Calculated properties

r2SCAN run on orthorhombic AcLa2O7Ta in Cmcm finished: theoretical density = 7.81 g/cm³, cohesive energy per atom = 7.21 eV/atom
r2SCAN run on trigonal Cu3KSe2 in P-3m1 finished: theoretical density = 4.23 g/cm³, cohesive energy per atom = 3.44 eV/atom